First-principles data

CO2 (P4_2/mnm), initialized in the P42/mnm phase / rVV10 / energy relative to the Pa-3 phase: 7.15 meV per atom